First-principles data

MnV(PO4)2F2 (P-1) was studied in r2SCAN+U, where its rms vibrational amplitude of manganese along a single axis at T = 298 K equals 0.076 Å, its rms vibrational amplitude of vanadium along a single axis at T = 298 K equals 0.074 Å, its rms vibrational amplitude of phosphorus along a single axis at T = 298 K equals 0.072 Å, its rms vibrational amplitude of oxygen along a single axis at T = 298 K equals 0.095 Å and its rms vibrational amplitude of fluorine along a single axis at T = 298 K equals 0.103 Å.